{"compound": "Pd on Pd(100) at −2% strain, at 368 K and 0.001 ML/s", "method": "GGA-PBE", "E_diff (terrace) [eV]": 0.703}
{"compound": "Ag(100) surface at 345 K under an incident Ag flux of 100 ML/s", "method": "GGA-PBE", "E_diff (terrace) [eV]": 0.434, "step-descent barrier [eV]": 0.500}
{"compound": "Rh(100) surface at 600 K under an incident Rh flux of 0.65 ML/s", "method": "VASP (PBE)", "E_diff (terrace) [eV]": 0.800, "step-descent barrier [eV]": 1.03, "common logarithm of the number of islands per square centimeter": 12.46, "uncoated seed fraction at a nominal thickness of 1 ML [%]": 29.3, "fraction exchanged into the seed [%]": 0.0}
{"compound": "Pd on the Rh(100) seed (7 ML/s deposition at 570 K)", "method": "VASP (PBE)", "E_diff (terrace) [eV]": 0.694, "common logarithm of the number of islands per square centimeter": 12.22, "uncoated seed fraction at a nominal thickness of 1 ML [%]": 5.76, "fraction exchanged into the seed [%]": 0.0}
{"compound": "Au overlayer formed on +2%-strained Pd(100) at T = 330 K and F = 0.05 ML s⁻¹", "method": "GGA-PBE", "E_diff (terrace) [eV]": 0.633, "step-descent barrier [eV]": 0.529}